RPBE//r2SCAN+rVV10 predicts that the etch step *RuO2Cl + *Cl → RuO2Cl2(g) (the Ru is an adatom, and takes Cl from the terrace) on (0001) surface of ruthenium carrying 4.0 Cl per nm² on the terrace (lateral cell area of 1.01 nm²) (remark: not checked against measurements) has a ΔE to the separated products of 3.45 eV, a reaction energy with the products still adsorbed of 0.45 eV and a product desorption energy of 3.00 eV. rev-vdW-DF2 predicts that the reaction Mo(CH2CHCH2)Cp(CO)2* → Mo(CH2CHCH2)(CO)2* + (Cp)* on Mo(110) (remark: this method puts whole depositions too far uphill) has a reaction energy relative to isolated adsorbed species, without coadsorbate interactions of -0.56 eV.